We ran LAK on Zn₃Ni₂Si [Fd3̄m, No. 227] (r2SCAN-relaxed structure) and found that its areal ballistic conductance for transport normal to the (001) plane is 0.570 ×10¹⁵ S/m², its areal ballistic conductance for transport normal to the (110) plane is 0.575 ×10¹⁵ S/m² and its areal ballistic conductance for transport normal to the (111) plane is 0.571 ×10¹⁵ S/m². We ran r2SCAN + SOC on Hg [R3̄m, No. 166] (r2SCAN-relaxed structure) (remark: the lattice has imaginary phonons at 295 K in one or more functionals) and found that its areal ballistic conductance for transport normal to the (0001) plane is 0.697 ×10¹⁵ S/m², its areal ballistic conductance for transport normal to the (101̄0) plane is 0.565 ×10¹⁵ S/m², its areal ballistic conductance for transport normal to the (112̄0) plane is 0.550 ×10¹⁵ S/m² and its areal ballistic conductance for transport normal to the (101̄1) plane is 0.591 ×10¹⁵ S/m². We ran RPBE on LuNiC2 [Amm2] (remark: not checked against measurements; the lattice has imaginary phonons at 295 K in one or more functionals) and found that its areal ballistic conductance for transport normal to the (001) plane is 0.180 ×10¹⁵ S/m², its areal ballistic conductance for transport normal to the (100) plane is 0.570 ×10¹⁵ S/m², its areal ballistic conductance for transport normal to the (010) plane is 0.276 ×10¹⁵ S/m², its areal ballistic conductance for transport normal to the (110) plane is 0.462 ×10¹⁵ S/m², its areal ballistic conductance for transport normal to the (101) plane is 0.500 ×10¹⁵ S/m² and its areal ballistic conductance for transport normal to the (011) plane is 0.246 ×10¹⁵ S/m². We ran DFT (r2SCAN) on Nb2C [Pnma] (r2SCAN structure, axes b < c < a) and found that its areal ballistic conductance for transport normal to the (111) plane is 0.192 ×10¹⁵ S/m². When IrSrGe₃ [I4mm, No. 107] (r2SCAN-relaxed structure) is calculated with hybrid DFT (HSE06), the areal ballistic conductance for transport normal to the (001) plane is 0.435 ×10¹⁵ S/m², the areal ballistic conductance for transport normal to the (100) plane is 0.321 ×10¹⁵ S/m², the areal ballistic conductance for transport normal to the (110) plane is 0.315 ×10¹⁵ S/m², the areal ballistic conductance for transport normal to the (101) plane is 0.357 ×10¹⁵ S/m² and the areal ballistic conductance for transport normal to the (111) plane is 0.333 ×10¹⁵ S/m². We ran LAK on Ni₂Lu₃Ge₃ [Cmcm, No. 63] (r2SCAN-optimized geometry with lattice parameters a < b < c) and found that its areal ballistic conductance for transport normal to the (111) plane is 0.297 ×10¹⁵ S/m². We ran DFT (r2SCAN) on Pb₅Rh₄ [Fmmm, No. 69] (r2SCAN-optimized geometry with lattice parameters a < b < c) and found that its areal ballistic conductance for transport normal to the (001) plane is 0.346 ×10¹⁵ S/m², its areal ballistic conductance for transport normal to the (100) plane is 0.237 ×10¹⁵ S/m², its areal ballistic conductance for transport normal to the (010) plane is 0.221 ×10¹⁵ S/m², its areal ballistic conductance for transport normal to the (110) plane is 0.241 ×10¹⁵ S/m², its areal ballistic conductance for transport normal to the (101) plane is 0.243 ×10¹⁵ S/m² and its areal ballistic conductance for transport normal to the (011) plane is 0.251 ×10¹⁵ S/m². We ran r2SCAN + SOC on In₂NiY [Cmcm, No. 63] (relaxed using the r2SCAN functional, a the shortest axis and b the longest) and found that its areal ballistic conductance for transport normal to the (001) plane is 0.307 ×10¹⁵ S/m², its areal ballistic conductance for transport normal to the (100) plane is 0.462 ×10¹⁵ S/m², its areal ballistic conductance for transport normal to the (010) plane is 0.320 ×10¹⁵ S/m², its areal ballistic conductance for transport normal to the (110) plane is 0.450 ×10¹⁵ S/m², its areal ballistic conductance for transport normal to the (101) plane is 0.431 ×10¹⁵ S/m² and its areal ballistic conductance for transport normal to the (011) plane is 0.345 ×10¹⁵ S/m².